With Boltzmann equation in the hybrid HSE06, we obtain for iron titanium telluride (FeTiTe) in #216 (temperature: 300) a mean lattice thermal conductivity at 300 K by the Boltzmann equation in HSE06 of 27.51 W/(m K), a lattice thermal conductivity in its worst direction at 300 K by the Boltzmann equation in HSE06 of 27.51 W/(m K), a ratio of the best direction's lattice thermal conductivity to the worst's at 300 K by the Boltzmann equation in HSE06 of 1.00, a mean width of the phonons, as a share of their frequency, at 300 K by the Boltzmann equation in HSE06 of 0.41 % and a share of the lattice thermal conductivity that is tunnelling between modes at 300 K by the Boltzmann equation in HSE06 of 0.49 %.

Calculations on GeO₄Ti in #65 with HSE06 hybrid DFT yield a lattice thermal conductivity along a at 300 K by the Boltzmann equation in HSE06 of 14.15 W/(m K), a lattice thermal conductivity along b at 300 K by the Boltzmann equation in HSE06 of 16.13 W/(m K), a lattice thermal conductivity along c at 300 K by the Boltzmann equation in HSE06 of 26.87 W/(m K), a free path beyond which half of the heat is carried at 300 K by the Boltzmann equation in HSE06 of 25.2 nm, a mean lattice thermal conductivity with one isotope of each element at 300 K by the Boltzmann equation in HSE06 of 19.34 W/(m K) and a share of the heat-carrying phonons' scattering that is by four-phonon collisions at 300 K by the Boltzmann equation in HSE06 of 6.8 %.

Calculations on SrWN3 in P1 with r2SCAN meta-GGA yield a formation energy of -0.82 eV per atom.

With r2SCAN meta-GGA, we obtain for intermetallic Fe₄Zn₉ in #217 a largest atomic moment of 2.92 μB, a magnetisation of 0.69 T, a size of the spin polarisation at Fermi level of 8 % and a lead of parallel spins over the best other order of 7 meV per magnetic atom.

With r²SCAN+U, we obtain for CrTi2O5 in P-1 a bulk modulus of 204 GPa.

Calculations on rubidium zinc arsenide (Rb₂Zn₅As₄) in #63 with r²SCAN+rVV10 yield a magnetic moment of 0.00 μB per atom.

With r²SCAN+U, we obtain for lithium iron fluoride (Li₂Fe₃F₈) in #212 a largest atomic moment of 3.47 μB, a magnetisation of 0.90 T and a lead of parallel spins over the best other order of 1 meV per magnetic atom.

Calculations on terbium scandium sulfide (Tb₆ScS₈) in #225 with r2SCAN meta-GGA (remark: 4f levels left out) yield a theoretical band gap of 0.00 eV.